Computed values

DFT (PBEsol) predicts that trirutile VTa₂O₆ (remark: not the ground state) has a bulk modulus of 208 GPa. hybrid DFT (HSE06) predicts that CaB2Se4 (space group I4/m) has a theoretical E_gap of 2.89 eV.